Simulation summary

Formula & Symmetry & experimental value & Functional & Result \\
\hline
tetragonal NbLaS4 & I4/mcm, #140 & - & r2SCAN+rVV10 & volume 29.6 Å³ per atom \\
LiNbO3-type zinc metagermanate & R3c, #161 & - & r²SCAN & bulk modulus 226 GPa \\
triclinic CrAlGeSe5 & P-1, #2 & - & r2SCAN+rVV10 & volume 25.5 Å³ per atom \\
monoclinic TiHf5C5 & C2/m, #12 & - & r²SCAN & bulk modulus 217 GPa \\
trigonal Fe8Ni3TeO18 & P3, #143 & - & r2SCAN+U & calculated band gap 1.97 eV \\
rhombohedral CoFeGe2 & R-3m, #166 & - & r²SCAN & volume 15.3 Å³ per atom \\
hexagonal Rh6FeCu5O13 & P-6m2, #187 & - & r2SCAN+U & volume 11.6 Å³ per atom \\
triclinic CoWO6B & P1, #1 & - & r2SCAN+U & energy of formation -1.95 eV per atom \\
monoclinic MgPNS2 & P21/c, #14 & - & r2SCAN+rVV10 & net moment 0.00 μB per atom \\
VSBr & P21/m & - & r2SCAN+rVV10 fit to orders, Monte Carlo & ordering temperature by the fit to orders 300 K \\
hexagonal AlMn3YGe & P-6m2, #187 & - & r²SCAN & net moment 0.00 μB per atom \\
monoclinic germania & P21/c, #14 & GeO2 (amorphous): formation enthalpy -128.4 kcal/mol (298 K) & HSE06 & energy of formation -1.67 eV per atom \\